Computed values

[DFT-PBEsol] K4Mg4SbP3 (I4mm): transverse speed of sound in a polycrystal = 2.757 km/s, elastic Debye temperature = 305.6 K
[DFT-PBEsol] VTiSi4 (F222), on the lattice of HfTiSi4: phonon-limited resistivity at 300 K = 21.2 μΩ cm
[LAK] RuOs3Al4 (Im-3m): volume = 13.6 Å³/atom
[DFT-PBEsol] NbWMo (I4mm): resistivity times mean free path, ρλ (in the basal plane) = 8.212 10⁻¹⁶ Ω m², resistivity times mean free path, ρλ (along c) = 9.901 10⁻¹⁶ Ω m²
[DFT-PBEsol] VC2 (P6/mmm), on the lattice of VB2: density of states within about 0.2 eV of the Fermi level = 0.666 states/eV per atom, mean Fermi velocity = 5.537 10⁵ m/s, largest spin moment on one atom = 0.000 μB
[DFT-PBEsol] CaGaSiH (P3m1), -3% biaxial strain in the (0001) plane: bulk modulus = 72 GPa
[PW91] rock-salt strontium monosulfide (Fm-3m), -1% uniaxial strain along [001]: hole mass (harmonic mean over directions) = 0.519 m_e
[optB88-vdW] NaNbS2 (P63/mmc), -0.5% uniaxial strain along [0001]: mean electron mass = 0.57 m_e